We ran DFT-PBEsol on the β-GaAlO₃(1 1 0) surface (8.7 Å thick film) and found that its surface energy is 1.66 J/m2.

When a (1 0 0) slab of titanium(IV) oxide(B) (C2/m, #12) (17.3 Å thick film) is calculated with DFT (LDA), the surface energy is 1.00 J/m2. When TiO2 (rutile, P42/mnm) is measured, the mean surface energy is 2.2 J/m² (calorimetry).

We ran PET-OMAD-S+D3(BJ) (machine-learned potential) on a (0 1 0) slab of sinoite (disilicon dinitride oxide) (11.1 Å thick film) and found that its surface energy is 2.40 J/m2.

When the ordered In₀.₇₅Ga₀.₂₅N(0 1 0) surface (Cm, #8) (5.2 Å thick film) is calculated with PET-OMat-S (machine-learned potential), the surface energy is 1.31 J/m2.

When the ordered Ga₀.₅Al₀.₅Sb(112̄0) surface (R3m, #160) (8.8 Å thick film) is calculated with DFT (r2SCAN) (remark: doubtful: it includes the strain energy of another functional's geometry), the surface energy is 0.60 J/m2.

When a (1 1 0) slab of magnesium monoxide (MgO) (9.0 Å thick film) is calculated with PBEsol+D3(BJ) (remark: doubtful: it includes the strain energy of another functional's geometry), the surface energy is 2.82 J/m2. In experiments on MgO (Fm-3m), the mean surface energy is 1 J/m² (298 K, in vacuum).

We ran PET-OMAD-S+D3(BJ) (machine-learned potential) on a (1 1 0) slab of copper diphosphide (CuP₂) (P2₁/c, #14) (10.6 Å thick film) and found that its surface energy is 1.23 J/m2.

We ran WC on the (11-20) surface of Ga3AlAs4 (P3m1) (10.0 Å film) (remark: doubtful: it includes the strain energy of another functional's geometry) and found that its surface energy is 0.64 J/m2.